First-principles data

[PBE] ordered Zr₀.₅Ti₀.₅N (11-20) in P-6m2, no. 187, thickness t = 7.7 Å: density of states within about 0.2 eV of the Fermi energy = 0.542 states/eV per atom
[r2SCAN] InN (indium(III) nitride), (10-10) facet, thickness t = 6.1 Å: surface energy γ = 1.35 J/m2